DFT results

At the r2SCAN level, gallium titanium nitride (GaTi$_3$N$_2$) (P6$_3$/mmc) shows a ΔE$_f$ of -1.52 eV per atom.

According to r2SCAN, scandium germanide (ScGe$_3$) (Cmmm) has a ΔE$_f$ of -0.38 eV per atom.